According to PBEsol on r2SCAN geometries, the recoil ejection of HfCl4 from the surface of reconstructed bare monoclinic HfO2(001) with O then replaced by 2 Cl at 5.7 per nm² (kick along the outward normal to the group HfCl4 as a whole with ligands that it shared with its neighbours, which has 1 Hf-O and 2 Cl-Hf bonds to the surface and whose Hf lies 1.98 Å below the highest atom, 1.06 nm² cell at 0 K) (remark: not checked against measurements) has a frozen-atom removal energy (to take neutral HfCl4 far away with every atom frozen) of 3.91 eV.